Calculations on CrK3O8 (I-42m, tetragonal) with vdW-DF2 yield an enthalpy of formation of -1.4 eV/atom.
Calculations on Ba3HfTiMnO9 (P3m1) with r²SCAN yield an enthalpy of formation of -3.3 eV/atom.
Calculations on H2Hg2O3 (P-3m1, trigonal) with LDA (remark: doubtful: it includes the strain energy of another functional's geometry) yield an enthalpy of formation of -0.7 eV/atom.
Calculations on Ca3PbSe4 (Imma) with TM (remark: doubtful: it includes the strain energy of another functional's geometry) yield an enthalpy of formation of -1.7 eV/atom.
Calculations on Tl2Ga2S3Te (Pm) with PBEsol+D3 (remark: doubtful: it includes the strain energy of another functional's geometry) yield an enthalpy of formation of -0.4 eV/atom.
With PBEsol, we obtain for Cd2PtSr (Cmcm, orthorhombic) an enthalpy of formation of -0.5 eV/atom.
Calculations on AgAlS4Sn (C2, monoclinic) with HSE06 yield an enthalpy of formation of -0.6 eV/atom.
With HSE06, we obtain for ordered Mg0.5Hg0.5SnSe2 (P2/m, monoclinic) (remark: doubtful: it includes the strain energy of another functional's geometry) an enthalpy of formation of -0.5 eV/atom.
With r²SCAN, we obtain for Cr5CuSe8 (F-43m, cubic) an enthalpy of formation of -0.8 eV/atom.
With SevenNet-l3i5 (machine-learned potential), we obtain for GeTe2 (P63mc) (remark: doubtful: it includes the strain energy of another functional's geometry) an enthalpy of formation of 0.0 eV/atom.
With MS0, we obtain for CoNiZnZr (F222, orthorhombic) (remark: doubtful: it includes the strain energy of another functional's geometry) an enthalpy of formation of -0.3 eV/atom.
With r2SCAN+SOC, we obtain for AlAs2N3Sb4 (Cm, monoclinic) (remark: doubtful: it includes the strain energy of another functional's geometry) an enthalpy of formation of 0.1 eV/atom.
With HSE06, we obtain for AgF6Rb2Rh (Fm-3m, cubic) an enthalpy of formation of -2.2 eV/atom.
Calculations on Br5Pb4Sb (C2/m, monoclinic) with PBEsol yield an enthalpy of formation of -0.8 eV/atom.
Calculations on Co2IrLu3 (P-3m1, trigonal) with GAM (remark: doubtful: it includes the strain energy of another functional's geometry) yield an enthalpy of formation of -0.1 eV/atom.
Calculations on Mn3Sb8Y5 (R-3m, rhombohedral) with PBEsol yield an enthalpy of formation of -0.5 eV/atom.
With r²SCAN, we obtain for ordered Hg0.4Zn0.6S0.2Se0.8 (R3m, rhombohedral) an enthalpy of formation of -0.6 eV/atom.
Calculations on W2N3Br3 (Pm) with HSE06 (remark: doubtful: it includes the strain energy of another functional's geometry) yield an enthalpy of formation of -0.1 eV/atom.
With WC, we obtain for BaCdSr2Te4 (P2/m, monoclinic) an enthalpy of formation of -1.4 eV/atom.
With MACE-MPA-0 (machine-learned potential), we obtain for ordered Sn0.5Ge0.2Si0.3 (Imm2, orthorhombic) an enthalpy of formation of 0.1 eV/atom.
With PBEsol, we obtain for As3Fe4PSe4 (P1, triclinic) (P1-type order, 40% pairs of dissimilar atoms) an enthalpy of formation of -0.4 eV/atom.
With TPSS, we obtain for Po2Rb2Zn (Ibam, orthorhombic) (remark: doubtful: it includes the strain energy of another functional's geometry) an enthalpy of formation of -0.7 eV/atom.
With HSE06, we obtain for Br2I2K2Te (Pmmn, orthorhombic) an enthalpy of formation of -1.2 eV/atom.
Calculations on NaPRb2 (P6_3/mmc, hexagonal) with LDA yield an enthalpy of formation of -0.3 eV/atom.